Task: estimate the PBEsol result for off-center O on Pd's site in Pd2Al3 (P-3m1, #164) (remark: not checked against measurements; a lower pair with a displaced host atom isn't counted).
Answer: relative formation energy of O (most stable site = 0) under extreme Pd-rich conditions, at which a native defect forms at no energy cost 0.41 eV

Task: estimate the RPBE result for off-center O on Pt's site in Pt2Si (I4/mmm) (remark: not checked against measurements).
Answer: relative formation energy of O (most stable site = 0) under extreme Pt-rich conditions, at which a native defect forms at no energy cost 0.06 eV

Q: What does PBEsol give for the vacancy-O pair (V_Nb–O_i) in NbSi2 (P6222, #180) (remark: not checked against measurements)?
A: The relative formation energy of O (most stable site = 0) under extreme Nb-rich conditions, at which a native defect forms at no energy cost is 3.53 eV, the relative formation energy of O (most stable site = 0) under extreme Si-rich conditions, at which a native defect forms at no energy cost is 0.00 eV and the defect formation energy relative to the lowest-energy O site, with chemical potentials halfway between their extremes is 1.06 eV.